Computed values

| crystal | symmetry | case | functional | DOS within ~0.4 eV of EF [states/eV per atom] |
|---|---|---|---|---|
| HfTi2N3 | I4/mmm | neutral Ti-on-Hf antisite, 30-atom cell | DFT-PBE | 0.413 |
| Pt-Ga-Sn compound Pt₆GaSn | P4/mmm, No. 123 | point defect V_Pt[0] (next to 8 Pt and 4 Sn), supercell of 32 atoms | DFT-PBEsol | 0.467 |